| Compound | Space group | Functional | Result |
|---|---|---|---|
| InAl2B2N5 | #44 | MACE-MPA-0+D3(BJ) (machine-learned potential) | volume 9.1 Å³ per atom |
| AgAlSnS4 | #82 | DFT-PBEsol | lowest optical phonon at the zone centre (negative if imaginary) 58.06 cm⁻¹; mean electronic relative permittivity 6.829; long-wavelength refractive index (mean over directions) 2.613; birefringence (extraordinary less ordinary index) -0.040 |
| GeS2 | #186 | rVV10 | lowest optical phonon at the zone centre (negative if imaginary) 30.94 cm⁻¹ |
| Zn2SeS | #115 | vdW-DF3-opt2 | volume 21.1 Å³ per atom |
| LaYSbO2 | #107 | DFT-PBEsol | bulk modulus 73 GPa |
| PbZn2SeTe2 | Cm | DFT-r2SCAN | mean distance from the Zn site to its 4 nearest neighbours 2.591 Å |
| In4GaP3As2 | #44 | PET-OMat-S (machine-learned potential) | shear modulus (Hill average) 30.77 GPa; Young's modulus (Hill average) 78.05 GPa; Poisson's ratio (Hill average) 0.269; Vickers hardness (empirical estimate) 4.646 GPa; longitudinal speed of sound in a polycrystal 4.483 km/s; transverse speed of sound in a polycrystal 2.522 km/s |
| AgCu | Pmma | PET-OMAD-S (machine-learned potential) | bulk modulus 133 GPa |